crystal & method & remark & log10(k$_{f}$/s⁻¹) at 200 °C & log10(k$_{f}$/s⁻¹) at 300 °C & log10(k$_{f}$/s⁻¹) at 400 °C & log10(k$_{rev}$/s⁻¹) at 300 °C, per site at unit coverages \\
\hline
the reaction Al(CH3O)(CH3)* → Al(CH3)* + CH3O* on Al-terminated D023-ZrAl3(110) & harmonic transition-state theory on r²SCAN+rVV10//rev-vdW-DF2 & the same calculation in rev-vdW-DF2 missed its lab check on barriers & 5.7 & 6.8 & 7.6 & 7.3 \\